| compound | symmetry | method | remark | result |
|---|---|---|---|---|
| cesium sodium silver fluoride (CsNaAgF6) | C2 | r²SCAN | - | field gradient Vzz (Cs) -8.09 ×10²¹ V/m²; field gradient's asymmetry (Cs) 0.17; quadrupole coupling size (Cs) 0.671 MHz; highest NQR line (Cs) 0.143 MHz; field gradient Vzz (Na) 0.81 ×10²¹ V/m²; field gradient's asymmetry (Na) 0.69 |
| C8H8Cl2N4Pd | P-1 | r2SCAN+rVV10 | - | energy above hull 332 meV/atom; cohesive energy 4.68 eV/atom; density 2.18 g/cm³ |
| NiPtTeO6 | P4_2nm | HSE06 | - | calculated band gap 2.19 eV |
| magnesium iridium fluoride (MgIrF6) | P312 | r²SCAN | - | mean Bader basin volume (Mg) 4.6 Å³; mean Bader basin volume (Ir) 11.9 Å³; mean Bader basin volume (F) 13.0 Å³ |
| thallium lanthanum indium chloride (TlLaIn2Cl6) | R3 | r2SCAN+rVV10 | - | mean electron mass 1.90 m_e |
| europium tin iodide (EuSn2I6) | R-3m | r2SCAN+rVV10 | - | net moment 0.78 μB/atom |
| holmium yttrium nitride (Ho5YN6) | C2/m | r²SCAN | - | electrons per atom (filled shells, Ho 5d) 1.4; band centre from the valence band top (filled shells, Ho 5d) -2.09 eV; electrons per atom (filled shells, Y 4d) 1.4; band centre from the valence band top (filled shells, Y 4d) -2.06 eV; electrons per atom (filled shells, N 2p) 4.2; band centre from the valence band top (filled shells, N 2p) -1.88 eV |
| InGe6Te8 | R-3 | r2SCAN+rVV10 | metallic, and in good metals electrons carry most of the heat | bulk over shear modulus 2.52; longitudinal sound speed 2.52 km/s; transverse sound speed 1.29 km/s; mean sound speed 1.44 km/s; Debye temperature 137 K; minimum lattice thermal conductivity 0.29 W/(m K) |
| Cu9O2(PO4)4(OH)2 | P-1 | r²SCAN | - | elastic constant (C44) 41.7 GPa; elastic constant (C55) 58.4 GPa; elastic constant (C66) 50.4 GPa; elastic constant (C14) -13.5 GPa; elastic constant (C15) 2.4 GPa; elastic constant (C16) -8.2 GPa |
| intermetallic La2CuSn | P2_1/m | r²SCAN | - | elastic constant (C46) -3.3 GPa |
| scandium palladium silicide (ScPd5Si) | P4/mmm | r²SCAN | - | unscreened plasma energy of free electrons 3.84 eV; least unscreened plasma energy over polarisations 3.54 eV; interband onset 0.53 eV; sunlight absorbed by an opaque piece 45 %; daylight through a 10 nm film 13 %; width of hyperbolic range 0.00 eV |
| Ba6Bi2AsS | P2_1/c | r2SCAN+rVV10 | - | electrons per atom (filled shells, Ba 5p) 6.0; band centre from the Fermi level (filled shells, Ba 5p) -14.48 eV; electrons per atom (filled shells, Bi 6s) 1.9; band centre from the Fermi level (filled shells, Bi 6s) -10.43 eV; electrons per atom (filled shells, Bi 6p) 4.9; band centre from the Fermi level (filled shells, Bi 6p) -1.92 eV |